Computed values

Compound & Symmetry & Method & Debye temperature from elastic wave velocities [K] \\
\hline
GaAl2P2Sb & Cm & PET-OMat-S (machine-learned potential) & 381.4 \\